Calculated properties

formula  system  functional  remark  segregation energy ΔE_seg from a bulk Mo substitutional site (negative if bound) [eV]
S at the Σ9 (114)[1-10] symmetric tilt grain boundary in bcc Mo  most stable interstitial site, one solute atom per 0.84 nm²  DFT (r2SCAN)  this method missed its lab check  -2.85